Calculated properties

* Y5MgAg4 [P4/mmm]: DFT-r2SCAN formation energy -0.28 eV/atom